compound	space group	functional	remark	result
FePaTcO6	#163	r2SCAN+U	-	electron mass m* in the basal (ab) plane 1.8 m0; c-axis electron effective mass 4.3 m0
SrZn2AlGe	#44	DFT-r2SCAN	-	ε′(633 nm) 11; ε″(633 nm) 19
Cs2CrCl5·4H2O	#15	r2SCAN+U	-	Cr magnetic moment 2.47 Bohr magnetons
FeNiP	#129	DFT-r2SCAN	-	imaginary part of the dielectric constant due to interband transitions at 3 eV 17; imaginary part of the dielectric constant due to interband transitions at 5 eV 8.5
Ti2Co2In	#127	DFT-r2SCAN	-	NN Ti–Co separation 2.54 Å; NN Co–In separation 2.75 Å
Fe3GaSn2	#191	DFT-r2SCAN	-	imaginary part of the dielectric constant due to interband transitions at 0.5 eV 40; imaginary part of the dielectric constant due to interband transitions at 0.75 eV 33; imaginary part of the dielectric constant due to interband transitions at 1 eV 23; imaginary part of the dielectric constant due to interband transitions at 1.25 eV 22; imaginary part of the dielectric constant due to interband transitions at 1.5 eV 21; imaginary part of the dielectric constant due to interband transitions at 2 eV 23
WNi5Ir4	P-1	DFT-r2SCAN	-	DOS at EF 0.96 per eV per atom
Ti4GePN2	#187	DFT-r2SCAN	-	mean Bader effective charge QB of Ti 1.56 e; mean Bader effective charge QB of Ge -1.10 e; mean Bader effective charge QB of P -1.36 e; mean Bader effective charge QB of N -1.89 e
SbNS	P21/c	r2SCAN+rVV10	-	intralayer electron effective mass 0.47 m0; electron DOS effective mass 1.6 m0; conduction-band effective DOS at 300 K 5e+19 cm^-3; energy distance from the lowest conduction band to the next 0.41 eV; hole effective mass 0.74 m0; in-plane hole effective mass 0.50 m0
CsGdZnTe2Se	#63	r2SCAN+rVV10	-	volume per atom 33.3 A^3/atom
CaHgP2O7	#2	r2SCAN shifted to the HSE06 gap	-	E_onset (direct absorption, α = 1/μm) 4.77 eV; computed E_onset − Eg 0.77 eV; E_onset (direct absorption, α = 10/μm) 5.58 eV; direct absorption coefficient at 589 nm 0.00 per μm; theoretical maximum power conversion efficiency of a 0.5 μm thick solar cell from direct absorption 0.0 %
VCr2C2	#63	DFT-r2SCAN	-	magnetization M 0.00 μB/atom
ordered W0.25Mo0.75B	#44	DFT-r2SCAN	-	zz component of the W electric-field-gradient tensor in its principal axis system -3.39 ×10²¹ V/m²; W quadrupolar asymmetry parameter ηQ 0.42
CaPt3	#166	DFT-r2SCAN	-	B0 165 GPa
NbVRu2Sb2	#6	r2SCAN shifted to the HSE06 gap	-	refractive index n (λ → ∞) 4.41; electronic part of the relative permittivity (εel) 19.5; 589 nm refractive index 7.32; birefringence Δn at long wavelengths 0.017; birefringence value (Δn) at λ = 589 nm 0.239; E_onset (direct absorption, α = 1/μm) 1.74 eV
CrNi12Cu3	#123	DFT-r2SCAN	-	DOS at EF 0.86 per eV per atom
Sc8CoPt2	#12	DFT-r2SCAN	metallic, and in good metals electrons carry most of the heat	bulk-to-shear modulus ratio 2.41; longitudinal speed of sound 4.60 km/s; transverse acoustic velocity 2.38 km/s; mean sound speed 2.66 km/s; Debye temperature TD 291 K; κL,min 0.70 W/(m·K)
Na5Mo2F13	#12	r2SCAN+U	-	electron effective mass along b 7.3 m0; c-axis electron effective mass 9.4 m0
La3Ni4Al2	#12	DFT-r2SCAN	-	lightness in the CIE L*a*b* color space 79; a* 1; colour coordinate b* 1; chroma in the CIE L*a*b* colour space 2
MnAm2SbO7	#74	DFT-HSE06	-	computed band-gap energy 0.69 eV
SrTa2F11	#72	DFT-r2SCAN	-	Ta quadrupolar coupling magnitude 1845 MHz; highest Ta NQR frequency 375 MHz
CrN (chromium nitride)	#71	DFT-r2SCAN	-	elastic constant C11 497 GPa; elastic constant C12 194 GPa; elastic constant C13 82.5 GPa; elastic constant C22 576 GPa; elastic constant C23 100 GPa; elastic constant C33 585 GPa
La2Pd4AsP3	P-4m2	DFT-r2SCAN	-	5d orbital population per La atom (occupied states) 2.1; normalized first moment of the occupied La 5d projected density of states about EF -3.02 eV; 4f orbital population per La atom (occupied states) 0.2; normalized first moment of the occupied La 4f projected density of states about EF -2.12 eV; 4d orbital population per Pd atom (occupied states) 9.2; normalized first moment of the occupied Pd 4d projected density of states about EF -3.81 eV
YbMgCd2	#225	DFT-r2SCAN	-	reflectivity at 450 nm 60 %; reflectivity at 550 nm 60 %; reflectivity at 633 nm 56 %; reflectivity at 650 nm 56 %